Calculated properties

Formula & Symmetry & Case & Method & Remark & Result \\
\hline
ordered K0.5Na0.5C & Pnma & (010) face, slab thickness = 13.6 Å & HSE06 & - & computed smallest valence-to-conduction band gap at the same k-point 4.585 eV \\
Ta2W2S7Te & P3m1 & Al_W defect (next to 3 S and 3 Te), substituted fraction x = 1/8 & r²SCAN+D3(BJ) & - & length of lattice vector a 3.294 Å; cell parameter along the c axis 25.08 Å; average nearest-neighbor distance at the 6-coordinate dopant site 2.649 Å; change in average atomic volume 0.558 % \\
Sc3Ag4Ge2 & P31m & neutral V_Ag defect (9-fold site), 27-site supercell, all Δμ = 0 relative to the elemental phases & PET-OMat-S (machine-learned potential) & - & E_form 0.16 eV \\
Ga7P4As2Sb & R3m & Si_Ga defect (site 3 of 7), substituted fraction x = 1/21 & r²SCAN+SOC & doubtful: it includes the strain energy of another functional's geometry & energy of substitution 1.79 eV \\
Cu2HPS4 & P1 & - & PET-OMat-S (machine-learned potential) & - & GH 26.64 GPa; Hill-averaged Young's modulus 66.61 GPa; Γ-point frequency of the computational cell's topmost phonon branch 2373 cm⁻¹; Poisson's ratio νH in the Hill approximation 0.250; longitudinal acoustic velocity (polycrystalline average) 4.793 km s⁻¹; transverse elastic wave velocity in the polycrystal 2.766 km s⁻¹ \\
Hf2SnS3Se3 & P3m1 & In substituting for Sn, 1 in 4 & rMS-RPBEl & doubtful & total spin moment ms of the cell 0.387 μ_B; largest local spin magnetic moment μ_spin 0.043 μ_B \\
Sc5Ru4Rh & P4/mmm & - & r²SCAN & - & length of lattice vector a 3.193 Å; cell parameter along the c axis 16.01 Å; crystallographic density Dx 7.446 g/cm3; avg. NN distance rNN 2.756 Å; minimum atomic pair distance r_min 2.735 Å \\
Ba2Ca2As2O & I4/mmm & S substituting for As, 1 in 10 & HSE06 & - & energy of substitution -0.63 eV \\